Rh (#225), interstitial bromine diffusion by r2SCAN+rVV10 + harmonic transition-state theory on rescaled r2SCAN geometries and vibrations (remark: not checked against measurements; the small cell strains the interstitial, raising its energy; the small cell strains the saddle, raising its energy; most of the impurity would be trapped at vacancies, so a measured diffusivity would be lower) → log10 of the diffusion coefficient in m²/s at 100 °C -23.7, log10 of the diffusion coefficient in m²/s at 400 °C -15.7, log10 of the diffusion coefficient in m²/s at 800 °C -12.0, activation energy for diffusion from the Arrhenius slope at 400 °C 1.33 eV, base-10 logarithm of the Arrhenius prefactor for diffusion in m²/s at 400 °C -5.7
TiSi2 (Cmcm), O migration by the interstitial mechanism, in the slowest direction, along [010] by PBEsol + harmonic transition-state theory on rescaled r2SCAN geometries and vibrations (remark: not checked against measurements; most of the impurity would be trapped at vacancies, so a measured diffusivity would be lower; reaching this path from the most stable site may cost more) → log10 of the diffusion coefficient in m²/s at 100 °C -19.7, log10 of the diffusion coefficient in m²/s at 400 °C -13.5, log10 of the diffusion coefficient in m²/s at 800 °C -10.7, activation energy for diffusion from the Arrhenius slope at 400 °C 1.02 eV, base-10 logarithm of the Arrhenius prefactor for diffusion in m²/s at 400 °C -5.9
AlNi<sub>3</sub> (#221), interstitial fluorine diffusion by r2SCAN+rVV10 + harmonic transition-state theory on rescaled r2SCAN geometries and vibrations (remark: not checked against measurements; run without spin, though r2SCAN would give the crystal moments; most of the impurity would be trapped at vacancies, so a measured diffusivity would be lower) → log10 of the diffusion coefficient in m²/s at 100 °C -12.9, log10 of the diffusion coefficient in m²/s at 400 °C -10.1, log10 of the diffusion coefficient in m²/s at 800 °C -8.8, activation energy for diffusion from the Arrhenius slope at 400 °C 0.47 eV, base-10 logarithm of the Arrhenius prefactor for diffusion in m²/s at 400 °C -6.5
Ti (P63/mmc), H migration by the interstitial mechanism, no tunneling, in the slowest direction, nearly isotropic by r2SCAN+rVV10 + harmonic transition-state theory on rescaled r2SCAN geometries and vibrations (remark: the same calculation in r2SCAN missed its lab check on activation energies) → log10 of the diffusion coefficient in m²/s at 100 °C -14.2, log10 of the diffusion coefficient in m²/s at 400 °C -10.6, log10 of the diffusion coefficient in m²/s at 800 °C -8.9, activation energy for diffusion from the Arrhenius slope at 400 °C 0.60 eV, base-10 logarithm of the Arrhenius prefactor for diffusion in m²/s at 400 °C -6.1
RhSi (Pnma), O migration by the interstitial mechanism, in the slowest direction, along [100] by r2SCAN + harmonic transition-state theory (remark: not checked against measurements; rough, as the barrier is comparable to kT) → log10 of the diffusion coefficient in m²/s at 100 °C -25.8, log10 of the diffusion coefficient in m²/s at 400 °C -17.0, log10 of the diffusion coefficient in m²/s at 800 °C -12.9, activation energy for diffusion from the Arrhenius slope at 400 °C 1.46 eV, base-10 logarithm of the Arrhenius prefactor for diffusion in m²/s at 400 °C -6.1
PtAl2 (Fm-3m), N migration by the interstitial mechanism by r2SCAN + harmonic transition-state theory (remark: not checked against measurements; a lower, broken-up form of the interstitial isn't counted) → log10 of the diffusion coefficient in m²/s at 100 °C -13.6, log10 of the diffusion coefficient in m²/s at 400 °C -10.4, log10 of the diffusion coefficient in m²/s at 800 °C -8.9, activation energy for diffusion from the Arrhenius slope at 400 °C 0.54 eV, base-10 logarithm of the Arrhenius prefactor for diffusion in m²/s at 400 °C -6.3
ZrN (#225), interstitial hydrogen diffusion, no tunneling by r2SCAN+rVV10 + harmonic transition-state theory on rescaled r2SCAN geometries and vibrations (remark: not checked against measurements) → log10 of the diffusion coefficient in m²/s at 100 °C -24.4, log10 of the diffusion coefficient in m²/s at 400 °C -16.0, log10 of the diffusion coefficient in m²/s at 800 °C -12.1, activation energy for diffusion from the Arrhenius slope at 400 °C 1.41 eV, base-10 logarithm of the Arrhenius prefactor for diffusion in m²/s at 400 °C -5.5
Al<sub>2</sub>Cu (#140), interstitial bromine diffusion, in the fastest direction, along [001] by r2SCAN+rVV10 + harmonic transition-state theory on rescaled r2SCAN geometries and vibrations (remark: not checked against measurements; the small cell strains the interstitial, raising its energy; the small cell strains the saddle, raising its energy; the whole cell distorts at a saddle, so it may depend much on the cell's size; one saddle of the network is mostly a move of host atoms, with an assumed prefactor; one hop wasn't confirmed by a DFT saddle, so a barrier may be higher; most of the impurity would be trapped at vacancies, so a measured diffusivity would be lower) → log10 of the diffusion coefficient in m²/s at 100 °C -23.3, log10 of the diffusion coefficient in m²/s at 400 °C -15.6, log10 of the diffusion coefficient in m²/s at 800 °C -12.0, activation energy for diffusion from the Arrhenius slope at 400 °C 1.29 eV, base-10 logarithm of the Arrhenius prefactor for diffusion in m²/s at 400 °C -5.9
Ta<sub>2</sub>N (#162), interstitial fluorine diffusion, in the fastest direction, within the (001) plane by PBEsol + harmonic transition-state theory on rescaled r2SCAN geometries and vibrations (remark: not checked against measurements; most of the impurity would be trapped at vacancies, so a measured diffusivity would be lower; reaching this path from the most stable site may cost more) → log10 of the diffusion coefficient in m²/s at 100 °C -17.5, log10 of the diffusion coefficient in m²/s at 400 °C -12.6, log10 of the diffusion coefficient in m²/s at 800 °C -10.3, activation energy for diffusion from the Arrhenius slope at 400 °C 0.82 eV, base-10 logarithm of the Arrhenius prefactor for diffusion in m²/s at 400 °C -6.5
an extra F atom in amorphous Ti42Si8N50, mean over cells, no tunneling by PBEsol + harmonic transition-state theory on rescaled r2SCAN geometries and vibrations (remark: not checked against measurements; a most stable site has a host atom moved to another place, and a lower one may have been missed; mostly host atoms move at a saddle, so the prefactor is poor; for H in metallic glasses such barriers are mostly above the measured ones; a learned potential made the glass; may be off by several orders of magnitude) → log₁₀ D (D in m²/s) at 25 °C -49.9, log₁₀ D (D in m²/s) at 100 °C -41.3, log₁₀ D (D in m²/s) at 400 °C -26.0
VSi<sub>2</sub> (#180), interstitial hydrogen diffusion, no tunneling, in the slowest direction, within the (001) plane by RPBE + harmonic transition-state theory on rescaled r2SCAN geometries and vibrations (remark: not checked against measurements) → log10 of the diffusion coefficient in m²/s at 100 °C -12.3, log10 of the diffusion coefficient in m²/s at 400 °C -9.6, log10 of the diffusion coefficient in m²/s at 800 °C -8.4, activation energy for diffusion from the Arrhenius slope at 400 °C 0.44 eV, base-10 logarithm of the Arrhenius prefactor for diffusion in m²/s at 400 °C -6.3
TiB2 (P6/mmm), O migration by the interstitial mechanism, in the slowest direction, along [001] by r2SCAN + harmonic transition-state theory (remark: not checked against measurements; most of the impurity would be trapped at vacancies, so a measured diffusivity would be lower) → log10 of the diffusion coefficient in m²/s at 100 °C -19.7, log10 of the diffusion coefficient in m²/s at 400 °C -13.4, log10 of the diffusion coefficient in m²/s at 800 °C -10.5, activation energy for diffusion from the Arrhenius slope at 400 °C 1.04 eV, base-10 logarithm of the Arrhenius prefactor for diffusion in m²/s at 400 °C -5.6
TiN (#225), interstitial helium diffusion by r2SCAN + harmonic transition-state theory (remark: not checked against measurements; most of the impurity would be trapped at vacancies, so a measured diffusivity would be lower) → log10 of the diffusion coefficient in m²/s at 100 °C -17.0, log10 of the diffusion coefficient in m²/s at 400 °C -12.2, log10 of the diffusion coefficient in m²/s at 800 °C -9.9, activation energy for diffusion from the Arrhenius slope at 400 °C 0.81 eV, base-10 logarithm of the Arrhenius prefactor for diffusion in m²/s at 400 °C -6.1
AlRh (#221), interstitial fluorine diffusion by RPBE + harmonic transition-state theory on rescaled r2SCAN geometries and vibrations (remark: not checked against measurements; most of the impurity would be trapped at vacancies, so a measured diffusivity would be lower) → log10 of the diffusion coefficient in m²/s at 100 °C -13.0, log10 of the diffusion coefficient in m²/s at 400 °C -10.1, log10 of the diffusion coefficient in m²/s at 800 °C -8.8, activation energy for diffusion from the Arrhenius slope at 400 °C 0.48 eV, base-10 logarithm of the Arrhenius prefactor for diffusion in m²/s at 400 °C -6.5
AlTiN<sub>2</sub> (#141), interstitial fluorine diffusion, at rest F takes a site of N and pushes that atom out, in the slowest direction, within the (001) plane by r2SCAN + harmonic transition-state theory (remark: not checked against measurements; most of the impurity would be trapped at vacancies, so a measured diffusivity would be lower; reaching this path from the most stable site may cost more) → log10 of the diffusion coefficient in m²/s at 100 °C -20.0, log10 of the diffusion coefficient in m²/s at 400 °C -14.4, log10 of the diffusion coefficient in m²/s at 800 °C -11.7, activation energy for diffusion from the Arrhenius slope at 400 °C 0.94 eV, base-10 logarithm of the Arrhenius prefactor for diffusion in m²/s at 400 °C -7.3
additional N atom in a-Ti<sub>42</sub>Si<sub>8</sub>N<sub>50</sub>, mean over cells, no tunneling by r2SCAN + harmonic transition-state theory (remark: not checked against measurements; the glass itself settled at a site, which makes this unsure; a most stable site has a host atom moved to another place, and a lower one may have been missed; exchange with the host's own atoms wasn't searched, and may be easier; for H in metallic glasses such barriers are mostly above the measured ones; a learned potential made the glass; may be off by several orders of magnitude) → log₁₀ D (D in m²/s) at 25 °C -63.0, log₁₀ D (D in m²/s) at 100 °C -51.7, log₁₀ D (D in m²/s) at 400 °C -31.6
additional H atom in a-Ta<sub>4</sub>N<sub>5</sub>, mean over cells, no tunneling by r2SCAN + harmonic transition-state theory (remark: not checked against measurements; for H in metallic glasses such barriers are mostly above the measured ones; a learned potential made the glass; may be off by several orders of magnitude) → log₁₀ D (D in m²/s) at 25 °C -37.0, log₁₀ D (D in m²/s) at 100 °C -30.8, log₁₀ D (D in m²/s) at 400 °C -19.9
AlSc (#221), interstitial hydrogen diffusion, no tunneling by r2SCAN + harmonic transition-state theory (remark: not checked against measurements) → log10 of the diffusion coefficient in m²/s at 100 °C -10.3, log10 of the diffusion coefficient in m²/s at 400 °C -8.4, log10 of the diffusion coefficient in m²/s at 800 °C -7.6, activation energy for diffusion from the Arrhenius slope at 400 °C 0.31 eV, base-10 logarithm of the Arrhenius prefactor for diffusion in m²/s at 400 °C -6.1
W (#223), interstitial hydrogen diffusion, no tunneling by PBEsol + harmonic transition-state theory on rescaled r2SCAN geometries and vibrations (remark: the same calculation in r2SCAN missed its lab check on activation energies) → log10 of the diffusion coefficient in m²/s at 100 °C -10.7, log10 of the diffusion coefficient in m²/s at 400 °C -8.8, log10 of the diffusion coefficient in m²/s at 800 °C -8.0, activation energy for diffusion from the Arrhenius slope at 400 °C 0.31 eV, base-10 logarithm of the Arrhenius prefactor for diffusion in m²/s at 400 °C -6.5
ZrSi2 (Cmcm), H migration by the interstitial mechanism, no tunneling, in the fastest direction, along [100] by r2SCAN + harmonic transition-state theory (remark: not checked against measurements; most of the impurity would be trapped at vacancies, so a measured diffusivity would be lower) → log10 of the diffusion coefficient in m²/s at 100 °C -10.5, log10 of the diffusion coefficient in m²/s at 400 °C -8.5, log10 of the diffusion coefficient in m²/s at 800 °C -7.6, activation energy for diffusion from the Arrhenius slope at 400 °C 0.33 eV, base-10 logarithm of the Arrhenius prefactor for diffusion in m²/s at 400 °C -6.0
additional O atom in a-MoN, mean over cells, no tunneling by r2SCAN + harmonic transition-state theory (remark: not checked against measurements; a most stable site has a host atom moved to another place, and a lower one may have been missed; an unconverged hop may be higher; mostly host atoms move at a saddle, so the prefactor is poor; leaves out a cell with no converged saddle; for H in metallic glasses such barriers are mostly above the measured ones; a learned potential made the glass; may be off by several orders of magnitude) → log₁₀ D (D in m²/s) at 25 °C -49.6, log₁₀ D (D in m²/s) at 100 °C -41.0, log₁₀ D (D in m²/s) at 400 °C -25.6
Mo (#229), interstitial hydrogen diffusion, no tunneling by r2SCAN+rVV10 + harmonic transition-state theory on rescaled r2SCAN geometries and vibrations (remark: the same calculation in r2SCAN missed its lab check on activation energies) → log10 of the diffusion coefficient in m²/s at 100 °C -8.9, log10 of the diffusion coefficient in m²/s at 400 °C -7.9, log10 of the diffusion coefficient in m²/s at 800 °C -7.5, activation energy for diffusion from the Arrhenius slope at 400 °C 0.17 eV, base-10 logarithm of the Arrhenius prefactor for diffusion in m²/s at 400 °C -6.7
additional H atom in a-Ir<sub>45</sub>Ta<sub>55</sub>, mean over cells, no tunneling by RPBE + harmonic transition-state theory on rescaled r2SCAN geometries and vibrations (remark: the same calculation in r2SCAN missed its lab check on diffusion barriers; for H in metallic glasses such barriers are mostly above the measured ones; a learned potential made the glass; may be off by several orders of magnitude) → log₁₀ D (D in m²/s) at 25 °C -21.8, log₁₀ D (D in m²/s) at 100 °C -18.7, log₁₀ D (D in m²/s) at 400 °C -13.2
Ni<sub>2</sub>Si (#62), interstitial fluorine diffusion, in the slowest direction, along [100] by r2SCAN+rVV10 + harmonic transition-state theory on rescaled r2SCAN geometries and vibrations (remark: not checked against measurements; most of the impurity would be trapped at vacancies, so a measured diffusivity would be lower) → log10 of the diffusion coefficient in m²/s at 100 °C -16.6, log10 of the diffusion coefficient in m²/s at 400 °C -12.1, log10 of the diffusion coefficient in m²/s at 800 °C -10.1, activation energy for diffusion from the Arrhenius slope at 400 °C 0.73 eV, base-10 logarithm of the Arrhenius prefactor for diffusion in m²/s at 400 °C -6.6
NiSi (#62), interstitial chlorine diffusion, at rest Cl takes a site of Si and pushes that atom out, in the fastest direction, along [010] by r2SCAN + harmonic transition-state theory (remark: not checked against measurements; the small cell strains the interstitial, raising its energy; the small cell strains the saddle, raising its energy; one saddle of the network is mostly a move of host atoms, with an assumed prefactor; an unconverged hop may be higher; a lower path may have been missed; most of the impurity would be trapped at vacancies, so a measured diffusivity would be lower; reaching this path from the most stable site may cost more) → log10 of the diffusion coefficient in m²/s at 100 °C -28.9, log10 of the diffusion coefficient in m²/s at 400 °C -19.0, log10 of the diffusion coefficient in m²/s at 800 °C -14.4, activation energy for diffusion from the Arrhenius slope at 400 °C 1.65 eV, base-10 logarithm of the Arrhenius prefactor for diffusion in m²/s at 400 °C -6.7
TaN (#187), interstitial hydrogen diffusion, no tunneling, in the fastest direction, along [001] by r2SCAN + harmonic transition-state theory (remark: not checked against measurements) → log10 of the diffusion coefficient in m²/s at 100 °C -28.4, log10 of the diffusion coefficient in m²/s at 400 °C -18.1, log10 of the diffusion coefficient in m²/s at 800 °C -13.3, activation energy for diffusion from the Arrhenius slope at 400 °C 1.73 eV, base-10 logarithm of the Arrhenius prefactor for diffusion in m²/s at 400 °C -5.2
Ta<sub>2</sub>C (#164), interstitial hydrogen diffusion, no tunneling, in the slowest direction, along [001] by r2SCAN+rVV10 + harmonic transition-state theory on rescaled r2SCAN geometries and vibrations (remark: not checked against measurements) → log10 of the diffusion coefficient in m²/s at 100 °C -44.5, log10 of the diffusion coefficient in m²/s at 400 °C -27.0, log10 of the diffusion coefficient in m²/s at 800 °C -18.9, activation energy for diffusion from the Arrhenius slope at 400 °C 2.91 eV, base-10 logarithm of the Arrhenius prefactor for diffusion in m²/s at 400 °C -5.2
Ti<sub>2</sub>CN (#141), interstitial hydrogen diffusion, no tunneling, in the fastest direction, along [001] by PBEsol + harmonic transition-state theory on rescaled r2SCAN geometries and vibrations (remark: not checked against measurements; most of the impurity would be trapped at vacancies, so a measured diffusivity would be lower) → log10 of the diffusion coefficient in m²/s at 100 °C -11.6, log10 of the diffusion coefficient in m²/s at 400 °C -9.3, log10 of the diffusion coefficient in m²/s at 800 °C -8.2, activation energy for diffusion from the Arrhenius slope at 400 °C 0.38 eV, base-10 logarithm of the Arrhenius prefactor for diffusion in m²/s at 400 °C -6.4
Al<sub>3</sub>Ti (#139), interstitial fluorine diffusion, in the slowest direction, along [001] by RPBE + harmonic transition-state theory on rescaled r2SCAN geometries and vibrations (remark: not checked against measurements) → log10 of the diffusion coefficient in m²/s at 100 °C -14.7, log10 of the diffusion coefficient in m²/s at 400 °C -11.0, log10 of the diffusion coefficient in m²/s at 800 °C -9.3, activation energy for diffusion from the Arrhenius slope at 400 °C 0.62 eV, base-10 logarithm of the Arrhenius prefactor for diffusion in m²/s at 400 °C -6.4
Ir (Fm-3m), N migration by the interstitial mechanism by r2SCAN+rVV10 + harmonic transition-state theory on rescaled r2SCAN geometries and vibrations (remark: the same calculation in r2SCAN missed its lab check on diffusivities) → log10 of the diffusion coefficient in m²/s at 100 °C -36.7, log10 of the diffusion coefficient in m²/s at 400 °C -23.1, log10 of the diffusion coefficient in m²/s at 800 °C -16.8, activation energy for diffusion from the Arrhenius slope at 400 °C 2.27 eV, base-10 logarithm of the Arrhenius prefactor for diffusion in m²/s at 400 °C -6.1
Al3Sc (Pm-3m), O migration by the interstitial mechanism by r2SCAN+rVV10 + harmonic transition-state theory on rescaled r2SCAN geometries and vibrations (remark: not checked against measurements) → log10 of the diffusion coefficient in m²/s at 100 °C -13.6, log10 of the diffusion coefficient in m²/s at 400 °C -10.3, log10 of the diffusion coefficient in m²/s at 800 °C -8.9, activation energy for diffusion from the Arrhenius slope at 400 °C 0.53 eV, base-10 logarithm of the Arrhenius prefactor for diffusion in m²/s at 400 °C -6.3
AlTi (#123), interstitial phosphorus diffusion, in the slowest direction, within the (001) plane by PBEsol + harmonic transition-state theory on rescaled r2SCAN geometries and vibrations (remark: not checked against measurements; run without spin, though r2SCAN would give the crystal moments; most of the impurity would be trapped at vacancies, so a measured diffusivity would be lower) → log10 of the diffusion coefficient in m²/s at 100 °C -28.3, log10 of the diffusion coefficient in m²/s at 400 °C -18.2, log10 of the diffusion coefficient in m²/s at 800 °C -13.5, activation energy for diffusion from the Arrhenius slope at 400 °C 1.68 eV, base-10 logarithm of the Arrhenius prefactor for diffusion in m²/s at 400 °C -5.6